Simulation summary

Mo(110) surface with an adatom, reaction Mo* + CO(g) → Mo(CO)* at the added Mo atom (originally bonded to 4 Mo), in-plane supercell area: 1.75 nm2 by RPBE//r²SCAN+rVV10 (remark: not checked against measurements) -> ligand-uptake reaction energy -1.62 eV
(10-14) surface of NiCl2, reaction Ni(SMe2)* + SMe2(g) → Ni(SMe2)2* at a top Ni atom (originally bonded to 5 Cl), in-plane supercell area: 1.44 nm2 by RPBE//r²SCAN+rVV10 (remark: not checked against measurements) -> ligand-uptake reaction energy 0.24 eV
α-AlF3(01-12) with a single AlF3 ad-unit, reaction Al* + F* + SiBr4(g) → AlBr* + SiFBr3(g) at the added Al atom (originally bonded to 5 F), in-plane supercell area: 1.92 nm2 by ωB97M-V//r²SCAN+rVV10 (remark: not checked against measurements) -> ligand-uptake reaction energy -0.22 eV
amorphous HfO2 with 6.7 F/nm², reaction Hf* + F* + H(Me2amd)(g) → Hf(Me2amd)* + HF(g) (Me2amd = N,N'-dimethylacetamidinate) at a top Hf atom (originally bonded to 5 F and 1 O), in-plane supercell area: 1.19 nm2 by RPBE//r²SCAN+rVV10 (remark: not checked against measurements; one patch of a glass that a learned potential made; the surface is metastable, as it has a lower form) -> ligand-uptake reaction energy 0.83 eV